DFT results

1. Y2CdGe2 in P4/mbm: r2SCAN ρ_calc 6.47 g/cm³, energy relative to competing phases -37 meV/atom, cohesive energy per atom 4.23 eV atom⁻¹, density of states at the Fermi level 0.29 per eV per atom
2. ordered GeTe0.875Se0.125 in R3m: r²SCAN+rVV10 ρ_calc 6.02 g/cm³, energy relative to competing phases 37 meV/atom, cohesive energy per atom 3.35 eV atom⁻¹
3. Os3Si7 in Im-3m: r2SCAN ρ_calc 8.48 g/cm³, energy relative to competing phases 194 meV/atom, cohesive energy per atom 5.94 eV atom⁻¹, density of states at the Fermi level 0.40 per eV per atom
4. BaRu4Sn6 in I-42m: r²SCAN+rVV10 ρ_calc 8.69 g/cm³, energy relative to competing phases 40 meV/atom, cohesive energy per atom 4.76 eV atom⁻¹, density of states at the Fermi level 0.53 per eV per atom
5. SmCuIn2 in I4/mmm: r2SCAN ρ_calc 8.37 g/cm³, energy relative to competing phases 21 meV/atom, density of states at the Fermi level 0.30 per eV per atom
6. BaY6Mg2O12 in P-6: r2SCAN ρ_calc 5.18 g/cm³, energy relative to competing phases 183 meV/atom, cohesive energy per atom 6.48 eV atom⁻¹
7. MgFeBr4 in R-3m: r²SCAN+U ρ_calc 4.02 g/cm³, energy relative to competing phases 1 meV/atom
8. Ti5Sn2 in R-3m, treated as non-magnetic: r2SCAN ρ_calc 6.24 g/cm³, cohesive energy per atom 4.55 eV atom⁻¹, density of states at the Fermi level 1.438 per eV per atom
9. germanium oxide in I-43m: r2SCAN ρ_calc 2.89 g/cm³, energy relative to competing phases 96 meV/atom, cohesive energy per atom 4.91 eV atom⁻¹; vs experiment: GeO2 (phase not stated): density = 4.228 g/cm³ (given as specific gravity), cohesive energy = 5.01 eV per atom (heats of formation)
10. Tb2ZrSe5 in Pnma: r2SCAN ρ_calc 7.11 g/cm³, energy relative to competing phases 24 meV/atom
11. Y4IrCd in F-43m: r2SCAN ρ_calc 6.91 g/cm³, energy relative to competing phases -10 meV/atom, cohesive energy per atom 4.66 eV atom⁻¹, density of states at the Fermi level 0.84 per eV per atom
12. YTaN2 in Pnma: r2SCAN ρ_calc 9.86 g/cm³, energy relative to competing phases 26 meV/atom, cohesive energy per atom 7.05 eV atom⁻¹, density of states at the Fermi level 0.10 per eV per atom
13. Dy3Cu3Sb4 in I-43d: HSE06 ρ_calc 8.90 g/cm³, energy relative to competing phases -28 meV/atom
14. La2Ni4ZnSi3 in P-4m2: r2SCAN ρ_calc 6.76 g/cm³, energy relative to competing phases 6 meV/atom, cohesive energy per atom 4.87 eV atom⁻¹, density of states at the Fermi level 0.55 per eV per atom
15. kesterite Ag2ZnGeS4: r²SCAN+rVV10 ρ_calc 4.73 g/cm³, energy relative to competing phases -10 meV/atom, cohesive energy per atom 3.52 eV atom⁻¹; vs experiment: Ag2ZnGeS4 (tetragonal): density = 4.6799 g/cm³ (calculated from X-ray lattice parameters)
16. Fe2CoAl in Pmmm: r2SCAN ρ_calc 6.96 g/cm³, energy relative to competing phases 80 meV/atom, cohesive energy per atom 4.62 eV atom⁻¹, density of states at the Fermi level 0.62 per eV per atom
17. La2InTe in R-3m: r2SCAN ρ_calc 6.16 g/cm³, energy relative to competing phases 95 meV/atom, cohesive energy per atom 4.30 eV atom⁻¹, density of states at the Fermi level 0.53 per eV per atom
18. Ba2N in R-3m: optB86b-vdW ρ_calc 4.74 g/cm³, energy relative to competing phases -17 meV/atom, density of states at the Fermi level 0.77 per eV per atom
19. Tl2MnSnSe4 in I-42m: r2SCAN ρ_calc 6.61 g/cm³, energy relative to competing phases -6 meV/atom, cohesive energy per atom 3.20 eV atom⁻¹
20. Ti2VIn in Cmcm: r2SCAN ρ_calc 6.16 g/cm³, energy relative to competing phases 22 meV/atom, cohesive energy per atom 4.28 eV atom⁻¹, density of states at the Fermi level 0.35 per eV per atom
21. Sc5Bi2 in Cmcm: r²SCAN+rVV10 ρ_calc 6.26 g/cm³, energy relative to competing phases 17 meV/atom, cohesive energy per atom 4.29 eV atom⁻¹, density of states at the Fermi level 0.84 per eV per atom
22. Sr4As2O in I4/mmm: r2SCAN ρ_calc 4.46 g/cm³, energy relative to competing phases -41 meV/atom, cohesive energy per atom 4.10 eV atom⁻¹
23. BaRhSn in Pnma: r2SCAN ρ_calc 7.72 g/cm³, energy relative to competing phases 99 meV/atom, cohesive energy per atom 4.16 eV atom⁻¹, density of states at the Fermi level 0.70 per eV per atom
24. MgNiO2 in P4/mmm: r²SCAN+U ρ_calc 5.20 g/cm³, energy relative to competing phases -5 meV/atom
25. indium monotelluride in I4/mcm: HSE06+D3 ρ_calc 6.76 g/cm³; vs experiment: density = 6.29 g/cm³ (tetragonal)
26. Ba3Y4O9 in R32: r2SCAN ρ_calc 5.55 g/cm³, energy relative to competing phases 24 meV/atom, cohesive energy per atom 6.47 eV atom⁻¹
27. Mg2GaPN4 in Pmn2_1: r²SCAN+rVV10 ρ_calc 3.90 g/cm³, energy relative to competing phases 35 meV/atom, cohesive energy per atom 4.70 eV atom⁻¹
28. Ho5Pt2Te2 in Cmcm: HSE06 ρ_calc 10.39 g/cm³, energy relative to competing phases 45 meV/atom
29. potassium metaarsenate in P-1: r2SCAN ρ_calc 3.06 g/cm³, energy relative to competing phases -20 meV/atom, cohesive energy per atom 4.12 eV atom⁻¹
30. Zn2SnSiN4 in Pmn21: r2SCAN ρ_calc 5.90 g/cm³, energy relative to competing phases 21 meV/atom, cohesive energy per atom 4.26 eV atom⁻¹
31. inverse perovskite Ti3InC: r2SCAN ρ_calc 5.92 g/cm³, energy relative to competing phases -10 meV/atom, cohesive energy per atom 5.45 eV atom⁻¹, density of states at the Fermi level 0.63 per eV per atom
32. Sr4Se3S in R-3m: r²SCAN+rVV10 ρ_calc 4.35 g/cm³, energy relative to competing phases 4 meV/atom, cohesive energy per atom 4.78 eV atom⁻¹